Calculated properties

r2SCAN gives migration of the Mn interstitial in baddeleyite (zirconia) (path: the lowest for long-range travel along one line, charge +3) (remark: a rival form or path lies close; the supercell may bias an open shell's anisotropy; not checked against measurements) an E_m(ΔV/V_0 = -1.5%, hydrostatic strain) of 2.822 eV, an E_m(ΔV/V_0 = +1.5%, hydrostatic strain) of 2.577 eV, a migration barrier E_m (ε_biaxial = -2%, (001) plane) of 2.632 eV, a migration energy at -1% strain under uniaxial stress along [100] of 2.648 eV and a migration energy at +1% strain under uniaxial stress along [100] of 2.744 eV.